Calculated properties

Crystal & System & Method & Remark & Result \\
\hline
the gas-phase ligand exchange WO(C2H5)F3 + Zn(C2H5)2 → WO(C2H5)2F2 + Zn(C2H5)F & - & transition-state theory with Eckart tunneling on PBE0-D3(BJ)//ωB97X-D3(BJ) & not checked against measurements; overstated, as the saddle lies below the reactants & log10 of the rate constant in cm³ molecule⁻¹ s⁻¹ (100 °C, high-pressure limit) -16.7; log10 of the rate constant in cm³ molecule⁻¹ s⁻¹ (200 °C, high-pressure limit) -16.6; log10 of the rate constant in cm³ molecule⁻¹ s⁻¹ (300 °C, high-pressure limit) -16.6; log10 of the rate constant in cm³ molecule⁻¹ s⁻¹ (400 °C, high-pressure limit) -16.5 \\
the gas-phase protolysis RhClI2 + HI → RhI3 + HCl & - & transition-state theory with Eckart tunneling on ωB97M-V//ωB97X-D3(BJ) & this method missed its lab check on rates; a ground state's spin is unsure; overstated, as the saddle lies below the reactants & log10 of the rate constant in cm³ molecule⁻¹ s⁻¹ (100 °C, high-pressure limit) -10.1; log10 of the rate constant in cm³ molecule⁻¹ s⁻¹ (200 °C, high-pressure limit) -10.8; log10 of the rate constant in cm³ molecule⁻¹ s⁻¹ (300 °C, high-pressure limit) -11.3; log10 of the rate constant in cm³ molecule⁻¹ s⁻¹ (400 °C, high-pressure limit) -11.6 \\
ligand-exchange pathway from SiH3OCH3 + AlH3 to SiH4 + AlH2(CH3O) in the gas phase & - & transition-state theory with Eckart tunneling on r2SCAN-D4//ωB97X-D3(BJ) & not checked against measurements; overstated, as the saddle lies below the reactants & log10 of the rate constant in cm³ molecule⁻¹ s⁻¹ (100 °C, high-pressure limit) -9.3; log10 of the rate constant in cm³ molecule⁻¹ s⁻¹ (200 °C, high-pressure limit) -9.3; log10 of the rate constant in cm³ molecule⁻¹ s⁻¹ (300 °C, high-pressure limit) -9.4; log10 of the rate constant in cm³ molecule⁻¹ s⁻¹ (400 °C, high-pressure limit) -9.7 \\
gas-phase reaction Ru(acac)2(CO) + C6H5OH → RuH(OC6H5)(acac)2(CO) & second reactant: a molecular model of a phenolic hydroxyl; surface modeled: an oxidised carbon mask, or a resist; acac: acetylacetonate & transition-state theory with Eckart tunneling on r2SCAN-D4//ωB97X-D3(BJ) & not checked against measurements; in ωB97M-V at 300 °C it's limited by the product's own Gibbs energy, so only an upper bound; a species has a lower, rearranged form; needs a change of spin, so may be far slower; a path in another spin may be far faster; the path may end in a higher isomer of the product; a species is a high-lying triplet, not what would really form & log10 of the rate constant in cm³ molecule⁻¹ s⁻¹ (100 °C, singlet path, high-pressure limit) -35.1; log10 of the rate constant in cm³ molecule⁻¹ s⁻¹ (200 °C, singlet path, high-pressure limit) -30.6; log10 of the rate constant in cm³ molecule⁻¹ s⁻¹ (300 °C, singlet path, high-pressure limit) -27.7; log10 of the rate constant in cm³ molecule⁻¹ s⁻¹ (400 °C, singlet path, high-pressure limit) -25.6 \\
gas-phase proton-transfer reaction Ga(CH3)2Cl + HCl → Ga(CH3)Cl2 + CH4 & - & transition-state theory with Eckart tunneling on PW6B95-D3(BJ)//ωB97X-D3(BJ) & the same calculation in ωB97M-V missed its lab check on rates & log10 of the rate constant in cm³ molecule⁻¹ s⁻¹ (100 °C, high-pressure limit) -18.6; log10 of the rate constant in cm³ molecule⁻¹ s⁻¹ (200 °C, high-pressure limit) -17.4; log10 of the rate constant in cm³ molecule⁻¹ s⁻¹ (300 °C, high-pressure limit) -16.6; log10 of the rate constant in cm³ molecule⁻¹ s⁻¹ (400 °C, high-pressure limit) -16.0 \\
ligand-exchange pathway from B(CH2CH3)(CH3)2 + Zn(C2H5)2 to B(CH2CH3)2(CH3) + Zn(C2H5)(CH3) in the gas phase & - & transition-state theory with Eckart tunneling on PBE0-D3(BJ)//ωB97X-D3(BJ) & not checked against measurements & log10 of the rate constant in cm³ molecule⁻¹ s⁻¹ (100 °C, high-pressure limit) -18.8; log10 of the rate constant in cm³ molecule⁻¹ s⁻¹ (200 °C, high-pressure limit) -18.4; log10 of the rate constant in cm³ molecule⁻¹ s⁻¹ (300 °C, high-pressure limit) -18.0; log10 of the rate constant in cm³ molecule⁻¹ s⁻¹ (400 °C, high-pressure limit) -17.8 \\
ligand-exchange pathway from MoOCl4 + In(CH3)3 to MoO(CH3)Cl3 + In(CH3)2Cl in the gas phase & - & transition-state theory with Eckart tunneling on ωB97M-V//ωB97X-D3(BJ) & not checked against measurements; part of the path wasn't followed, so the barrier may be higher; overstated, as the saddle lies below the reactants & log10 of the rate constant in cm³ molecule⁻¹ s⁻¹ (100 °C, high-pressure limit) -14.2; log10 of the rate constant in cm³ molecule⁻¹ s⁻¹ (200 °C, high-pressure limit) -14.6; log10 of the rate constant in cm³ molecule⁻¹ s⁻¹ (300 °C, high-pressure limit) -14.8; log10 of the rate constant in cm³ molecule⁻¹ s⁻¹ (400 °C, high-pressure limit) -15.0 \\
the gas-phase abstraction Ir(EtCp)(CO)2 + OH → Ir(cyclo[C(CHCH3)CHCHCHCH])(CO)2 + H2O & - & transition-state theory with Eckart tunneling on ωB97M-V//ωB97X-D3(BJ) & not checked against measurements; overstated, as the saddle lies below the reactants & log10 of the rate constant in cm³ molecule⁻¹ s⁻¹ (100 °C, high-pressure limit) -11.9; log10 of the rate constant in cm³ molecule⁻¹ s⁻¹ (200 °C, high-pressure limit) -12.1; log10 of the rate constant in cm³ molecule⁻¹ s⁻¹ (300 °C, high-pressure limit) -12.3; log10 of the rate constant in cm³ molecule⁻¹ s⁻¹ (400 °C, high-pressure limit) -12.4 \\
gas-phase proton-transfer reaction In(CH3)2Cl + HCl → In(CH3)Cl2 + CH4 & - & transition-state theory with Eckart tunneling on ωB97M-V//ωB97X-D3(BJ) & this method missed its lab check on rates & log10 of the rate constant in cm³ molecule⁻¹ s⁻¹ (100 °C, high-pressure limit) -18.4; log10 of the rate constant in cm³ molecule⁻¹ s⁻¹ (200 °C, high-pressure limit) -17.3; log10 of the rate constant in cm³ molecule⁻¹ s⁻¹ (300 °C, high-pressure limit) -16.5; log10 of the rate constant in cm³ molecule⁻¹ s⁻¹ (400 °C, high-pressure limit) -15.9 \\
vapor-phase SiF2 insertion into a bond of RhH(CO)4 producing Rh(SiHF2)(CO)4 & - & transition-state theory with Eckart tunneling on ωB97M-V//ωB97X-D3(BJ) & this method missed its lab check on rates; may be far slower at low pressure & log10 of the rate constant in cm³ molecule⁻¹ s⁻¹ (100 °C, high-pressure limit) -29.4; log10 of the rate constant in cm³ molecule⁻¹ s⁻¹ (200 °C, high-pressure limit) -26.3; log10 of the rate constant in cm³ molecule⁻¹ s⁻¹ (300 °C, high-pressure limit) -24.2; log10 of the rate constant in cm³ molecule⁻¹ s⁻¹ (400 °C, high-pressure limit) -22.8 \\
protolysis reaction ReF6(g) + (CH3)3CNH2(g) → Re((CH3)3CNH)F5(g) + HF(g) & - & transition-state theory with Eckart tunneling on ωB97M-V//ωB97X-D3(BJ) & this method missed its lab check on rates; strong spin-orbit coupling is left out & log10 of the rate constant in cm³ molecule⁻¹ s⁻¹ (100 °C, high-pressure limit) -22.5; log10 of the rate constant in cm³ molecule⁻¹ s⁻¹ (200 °C, high-pressure limit) -21.1; log10 of the rate constant in cm³ molecule⁻¹ s⁻¹ (300 °C, high-pressure limit) -20.1; log10 of the rate constant in cm³ molecule⁻¹ s⁻¹ (400 °C, high-pressure limit) -19.4 \\
gas-phase protolysis W((CH3)3CN)2(N(CH3)2)2 + CH3OH → W((CH3)3CN)2(N(CH3)2)(CH3O) + HN(CH3)2 & - & transition-state theory with Eckart tunneling on r2SCAN-D4//ωB97X-D3(BJ) & the same calculation in ωB97M-V missed its lab check on rates & log10 of the rate constant in cm³ molecule⁻¹ s⁻¹ (100 °C, high-pressure limit) -15.9; log10 of the rate constant in cm³ molecule⁻¹ s⁻¹ (200 °C, high-pressure limit) -15.9; log10 of the rate constant in cm³ molecule⁻¹ s⁻¹ (300 °C, high-pressure limit) -15.7; log10 of the rate constant in cm³ molecule⁻¹ s⁻¹ (400 °C, high-pressure limit) -15.6 \\
gas-phase oxygen transfer Ir(hfac)(CO) + N2O → IrO(hfac)(CO) + N2 & hfac: hexafluoroacetylacetonate & transition-state theory with Eckart tunneling on PW6B95-D3(BJ)//ωB97X-D3(BJ) & the same calculation in ωB97M-V missed its lab check on rates; needs a change of spin, so may be far slower; overstated, as the saddle lies below the reactants; strong spin-orbit coupling is left out; a far lower saddle may exist & log10 of the rate constant in cm³ molecule⁻¹ s⁻¹ (100 °C, singlet path, high-pressure limit) -13.8; log10 of the rate constant in cm³ molecule⁻¹ s⁻¹ (200 °C, singlet path, high-pressure limit) -13.6; log10 of the rate constant in cm³ molecule⁻¹ s⁻¹ (300 °C, singlet path, high-pressure limit) -13.5; log10 of the rate constant in cm³ molecule⁻¹ s⁻¹ (400 °C, singlet path, high-pressure limit) -13.4 \\
gas-phase proton-transfer reaction SiH3N(CH3)2 + (CH3)3CNH2 → SiH3NHC(CH3)3 + HN(CH3)2 & - & transition-state theory with Eckart tunneling on PBE0-D3(BJ)//ωB97X-D3(BJ) & the same calculation in ωB97M-V missed its lab check on rates & log10 of the rate constant in cm³ molecule⁻¹ s⁻¹ (100 °C, high-pressure limit) -28.5; log10 of the rate constant in cm³ molecule⁻¹ s⁻¹ (200 °C, high-pressure limit) -25.9; log10 of the rate constant in cm³ molecule⁻¹ s⁻¹ (300 °C, high-pressure limit) -24.2; log10 of the rate constant in cm³ molecule⁻¹ s⁻¹ (400 °C, high-pressure limit) -22.9 \\
gas-phase proton-transfer reaction MoOCl4 + PH3 → MoO(PH2)Cl3 + HCl & - & transition-state theory with Eckart tunneling on ωB97M-V//ωB97X-D3(BJ) & this method missed its lab check on rates & log10 of the rate constant in cm³ molecule⁻¹ s⁻¹ (100 °C, high-pressure limit) -22.2; log10 of the rate constant in cm³ molecule⁻¹ s⁻¹ (200 °C, high-pressure limit) -20.4; log10 of the rate constant in cm³ molecule⁻¹ s⁻¹ (300 °C, high-pressure limit) -19.2; log10 of the rate constant in cm³ molecule⁻¹ s⁻¹ (400 °C, high-pressure limit) -18.2 \\
the gas-phase protolysis Ti(CH3O)2Cl2 + CH3OH → Ti(CH3O)3Cl + HCl & - & transition-state theory with Eckart tunneling on r2SCAN-D4//ωB97X-D3(BJ) & the same calculation in ωB97M-V missed its lab check on rates & log10 of the rate constant in cm³ molecule⁻¹ s⁻¹ (100 °C, high-pressure limit) -14.8; log10 of the rate constant in cm³ molecule⁻¹ s⁻¹ (200 °C, high-pressure limit) -14.7; log10 of the rate constant in cm³ molecule⁻¹ s⁻¹ (300 °C, high-pressure limit) -14.7; log10 of the rate constant in cm³ molecule⁻¹ s⁻¹ (400 °C, high-pressure limit) -14.6 \\
vapor-phase SiF2 insertion into a bond of CuI producing Cu(SiF2I) & - & transition-state theory with Eckart tunneling on CCSD(T)//ωB97X-D3(BJ) & the same calculation in ωB97M-V missed its lab check on rates; in ωB97M-V at 300 °C it's limited by collisions, so only an upper bound; part of the path wasn't followed, so the barrier may be higher; overstated, as the saddle lies below the reactants; may be far slower at low pressure; its basis overbinds saddles with such heavy atoms, so the barrier is probably too low & log10 of the rate constant in cm³ molecule⁻¹ s⁻¹ (100 °C, high-pressure limit) -9.5; log10 of the rate constant in cm³ molecule⁻¹ s⁻¹ (200 °C, high-pressure limit) -9.4; log10 of the rate constant in cm³ molecule⁻¹ s⁻¹ (300 °C, high-pressure limit) -9.4; log10 of the rate constant in cm³ molecule⁻¹ s⁻¹ (400 °C, high-pressure limit) -9.4 \\
ligand-exchange pathway from HfF4 + SiH2I2 to HfF3I + SiH2FI in the gas phase & - & transition-state theory with Eckart tunneling on PW6B95-D3(BJ)//ωB97X-D3(BJ) & not checked against measurements & log10 of the rate constant in cm³ molecule⁻¹ s⁻¹ (100 °C, high-pressure limit) -18.7; log10 of the rate constant in cm³ molecule⁻¹ s⁻¹ (200 °C, high-pressure limit) -17.8; log10 of the rate constant in cm³ molecule⁻¹ s⁻¹ (300 °C, high-pressure limit) -17.3; log10 of the rate constant in cm³ molecule⁻¹ s⁻¹ (400 °C, high-pressure limit) -16.8 \\
ligand-exchange pathway from TaH2(CH3O)3 + AlH3 to TaH3(CH3O)2 + AlH2(CH3O) in the gas phase & - & transition-state theory with Eckart tunneling on r2SCAN-D4//ωB97X-D3(BJ) & not checked against measurements; in ωB97M-V at 300 °C it's limited by collisions, so only an upper bound; overstated, as the saddle lies below the reactants; the pair may be trapped as a complex & log10 of the rate constant in cm³ molecule⁻¹ s⁻¹ (100 °C, high-pressure limit) -10.3; log10 of the rate constant in cm³ molecule⁻¹ s⁻¹ (200 °C, high-pressure limit) -9.9; log10 of the rate constant in cm³ molecule⁻¹ s⁻¹ (300 °C, high-pressure limit) -9.6; log10 of the rate constant in cm³ molecule⁻¹ s⁻¹ (400 °C, high-pressure limit) -9.5 \\
the gas-phase ligand exchange HfF4 + SiH(CH3)3 → HfHF3 + SiF(CH3)3 & - & transition-state theory with Eckart tunneling on ωB97M-V//ωB97X-D3(BJ) & not checked against measurements & log10 of the rate constant in cm³ molecule⁻¹ s⁻¹ (100 °C, high-pressure limit) -25.0; log10 of the rate constant in cm³ molecule⁻¹ s⁻¹ (200 °C, high-pressure limit) -22.8; log10 of the rate constant in cm³ molecule⁻¹ s⁻¹ (300 °C, high-pressure limit) -21.3; log10 of the rate constant in cm³ molecule⁻¹ s⁻¹ (400 °C, high-pressure limit) -20.3 \\
gas-phase proton-transfer reaction Si(CH3)4 + CH3SH → Si(CH3)3(SCH3) + CH4 & - & transition-state theory with Eckart tunneling on CCSD(T)//ωB97X-D3(BJ) & the same calculation in ωB97M-V missed its lab check on rates & log10 of the rate constant in cm³ molecule⁻¹ s⁻¹ (100 °C, high-pressure limit) -46.4; log10 of the rate constant in cm³ molecule⁻¹ s⁻¹ (200 °C, high-pressure limit) -39.6; log10 of the rate constant in cm³ molecule⁻¹ s⁻¹ (300 °C, high-pressure limit) -35.1; log10 of the rate constant in cm³ molecule⁻¹ s⁻¹ (400 °C, high-pressure limit) -31.9 \\
gas-phase proton-transfer reaction Ta(CH3O)4(NH2) + NH3 → Ta(CH3O)3(NH2)2 + CH3OH & - & transition-state theory with Eckart tunneling on PW6B95-D3(BJ)//ωB97X-D3(BJ) & the same calculation in ωB97M-V missed its lab check on rates & log10 of the rate constant in cm³ molecule⁻¹ s⁻¹ (100 °C, high-pressure limit) -18.4; log10 of the rate constant in cm³ molecule⁻¹ s⁻¹ (200 °C, high-pressure limit) -17.5; log10 of the rate constant in cm³ molecule⁻¹ s⁻¹ (300 °C, high-pressure limit) -16.9; log10 of the rate constant in cm³ molecule⁻¹ s⁻¹ (400 °C, high-pressure limit) -16.4 \\
ligand-exchange pathway from TaH(CH3)2Cl2 + SiH4 to TaH2(CH3)Cl2 + SiH3CH3 in the gas phase & - & transition-state theory with Eckart tunneling on CCSD(T)//ωB97X-D3(BJ) & not checked against measurements; its basis overbinds saddles with such heavy atoms, so the barrier is probably too low & log10 of the rate constant in cm³ molecule⁻¹ s⁻¹ (100 °C, high-pressure limit) -27.5; log10 of the rate constant in cm³ molecule⁻¹ s⁻¹ (200 °C, high-pressure limit) -24.7; log10 of the rate constant in cm³ molecule⁻¹ s⁻¹ (300 °C, high-pressure limit) -22.9; log10 of the rate constant in cm³ molecule⁻¹ s⁻¹ (400 °C, high-pressure limit) -21.6 \\
gas-phase abstraction Ru(acac)2(CO)2 + OH → Ru(CH3C(O)CHC(CH2)O)(acac)(CO)2 + H2O & acac: acetylacetonate & transition-state theory with Eckart tunneling on PBE0-D3(BJ)//ωB97X-D3(BJ) & not checked against measurements; overstated, as the saddle lies below the reactants & log10 of the rate constant in cm³ molecule⁻¹ s⁻¹ (100 °C, high-pressure limit) -10.9; log10 of the rate constant in cm³ molecule⁻¹ s⁻¹ (200 °C, high-pressure limit) -11.5; log10 of the rate constant in cm³ molecule⁻¹ s⁻¹ (300 °C, high-pressure limit) -11.8; log10 of the rate constant in cm³ molecule⁻¹ s⁻¹ (400 °C, high-pressure limit) -11.9 \\